Simulation summary

| crystal | functional | remark | adsorption energy E_ads (negative = bound) [eV] | formation energy relative to CH₄(g) and H₂(g) [eV] |
|---|---|---|---|---|
| CH2CCHCHCHCCH adsorbed on Rh(100) | optB88-vdW//rev-vdW-DF2 | the same calculation in rev-vdW-DF2 missed its lab check | -6.22 | 5.28 |